crystal; symmetry; method; D(E) averaged from about 0.2 eV below to about 0.2 eV above E_F [states/eV per atom]; avg. Fermi velocity v_F [10⁵ m/s]; near-E_F spin polarization [%]; max. atomic spin moment m_s [Bohr magnetons]
FeCoGa2; P4/mmm, no. 123; PBEsol; 0.739; 2.680; -50.85; 0.487